Calculated properties

Ge4S5Se3 in Cm, monoclinic was studied in SevenNet-0 (machine-learned potential), where its modulus of rigidity (Hill average) equals 20.08 GPa, its modulus of elasticity (Hill average) equals 51.04 GPa, its polycrystalline Poisson's ratio ν (Hill average) equals 0.271, its longitudinal wave speed c_L in a polycrystal equals 3.813 km/s, its S-wave velocity of the polycrystalline material equals 2.138 km/s and its Debye temperature from elastic constants equals 254.1 K.
Pb3Si in P3m1 was studied in PET-OMat-S (machine-learned potential) (remark: doubtful: it relaxed to a cell whose proportions differ from the given one's by over 8%), where its modulus of rigidity (Hill average) equals 4.19 GPa, its modulus of elasticity (Hill average) equals 11.97 GPa, its c11 equals 31.97 GPa, its c12 equals 22.75 GPa, its c13 equals 30.71 GPa and its c33 equals 45.51 GPa.
Within PET-OMat-S (machine-learned potential), ScLi6Pb in R-3m, rhombohedral is found to have a modulus of rigidity (Hill average) of 8.34 GPa, a modulus of elasticity (Hill average) of 22.32 GPa, a c11 of 47.39 GPa, a c12 of 11.87 GPa, a c13 of 9.47 GPa and a c33 of 50.69 GPa.
Y4As2S3 in P-6m2, hexagonal was studied in PBEsol, where its modulus of rigidity (Hill average) equals 32.11 GPa, its modulus of elasticity (Hill average) equals 83.49 GPa, its c11 equals 116.7 GPa, its c12 equals 61.34 GPa, its c13 equals 34.33 GPa and its c33 equals 133.5 GPa.
Mo2W3Si10 in C2/m, monoclinic was studied in PET-OMat-S (machine-learned potential), where its modulus of rigidity (Hill average) equals 160.0 GPa, its modulus of elasticity (Hill average) equals 382.8 GPa, its polycrystalline Poisson's ratio ν (Hill average) equals 0.196, its longitudinal wave speed c_L in a polycrystal equals 7.135 km/s, its S-wave velocity of the polycrystalline material equals 4.386 km/s and its Debye temperature from elastic constants equals 603.2 K.
Within MACE-MPA-0 (machine-learned potential), Rh4TaScLi2 in R-3m, rhombohedral is found to have a modulus of rigidity (Hill average) of 55.39 GPa, a modulus of elasticity (Hill average) of 147.0 GPa, a c11 of 226.2 GPa, a c12 of 109.8 GPa, a c13 of 94.75 GPa and a c33 of 225.4 GPa.
Within PBE, Ge4Se3S in Pm-3m, cubic is found to have a modulus of rigidity (Hill average) of 45.52 GPa, a modulus of elasticity (Hill average) of 108.6 GPa, a c11 of 160.9 GPa, a c12 of 8.09 GPa, a c44 of 31.73 GPa and a polycrystalline Poisson's ratio ν (Hill average) of 0.193.
Co2PGe in P-6m2, hexagonal was studied in PET-OMat-S (machine-learned potential), where its modulus of rigidity (Hill average) equals 62.04 GPa, its modulus of elasticity (Hill average) equals 165.6 GPa, its c11 equals 211.8 GPa, its c12 equals 149.3 GPa, its c13 equals 130.3 GPa and its c33 equals 263.4 GPa.
Within SevenNet-l3i5 (machine-learned potential), Fe2RuScO6 in R3, rhombohedral is found to have a modulus of rigidity (Hill average) of 46.51 GPa, a modulus of elasticity (Hill average) of 127.9 GPa, a c11 of 248.8 GPa, a c12 of 156.8 GPa, a c13 of 134.3 GPa and a c33 of 207.8 GPa.
Within PET-OMat-S (machine-learned potential), In3P2As in C2221, orthorhombic is found to have a modulus of rigidity (Hill average) of 29.26 GPa, a modulus of elasticity (Hill average) of 74.34 GPa, a largest normal-mode wavenumber at the simulation cell's Brillouin-zone center of 305.1 cm⁻¹ and an energy relative to the I-4m2 ordering of -1.208 meV per atom.
Hg4SSe3 in Pm, monoclinic was studied in PET-MAD-S 1.6+D3(BJ) (machine-learned potential), where its modulus of rigidity (Hill average) equals 12.58 GPa, its modulus of elasticity (Hill average) equals 34.85 GPa, its polycrystalline Poisson's ratio ν (Hill average) equals 0.385, its longitudinal wave speed c_L in a polycrystal equals 2.930 km/s, its S-wave velocity of the polycrystalline material equals 1.267 km/s and its Debye temperature from elastic constants equals 139.7 K.
AlGaIn4Sb6 in Cm, monoclinic was studied in PET-OMat-S+D3(BJ) (machine-learned potential), where its modulus of rigidity (Hill average) equals 20.22 GPa and its modulus of elasticity (Hill average) equals 52.74 GPa.